{"formula": "SnPb₂Se₂Te", "sg": "C2/m", "case": "Ga atom occupying a Sn lattice site, 1 out of 5", "xc": "PET-MAD-S 1.6 (machine-learned potential)", "substitution energy [eV]": 0.19}